orthorhombic RbCaBr$_{3}$ (rubidium calcium bromide) in Pnma | r²SCAN+rVV10 | energy of formation: -2.21 eV per atom
trigonal NaClF$_{2}$ in P3$_{1}$21 | r²SCAN | density: 2.48 g/cm³ | energy above competing phases: 3 meV/atom | cohesive energy: 2.77 eV/atom
tetragonal WMn$_{5}$B$_{4}$ in P4$_{1}$2$_{1}$2 | r²SCAN | net moment: 1.04 μB per atom
hexagonal KCrBr$_{2}$F$_{2}$ in P$\bar{6}$2m | r²SCAN+U | largest atomic moment: 2.44 μB | magnetisation: 0.00 T | lead of parallel spins over the best other order: -17 meV per magnetic atom